Compound, Symmetry, Case, Theory, Result
Ca3BPO3, P63/mmc, "Ni substituting for B, 1 in 6", r²SCAN, net spin moment of the cell 3 μB; largest spin moment on one atom 1.484 μB
ordered Mg2.5Zn0.5N2, Pmmn, -, DD-RSH-CAM, calculated widest gap near the Fermi level 2.530 eV; calculated gap between filled and empty levels 2.530 eV
NiNb2, I4/mcm, "molybdenum-for-niobium substitution, 1 in 16", AM05, density of states within about 0.4 eV of the Fermi level 1.078 states/eV per atom
Mo3TaSe7Cl, Cm, far pair, r2SCAN+D3(BJ), density of states within about 0.4 eV of the Fermi level 0.318 states/eV per atom; interaction energy of the pair (negative for attraction) -1.067 eV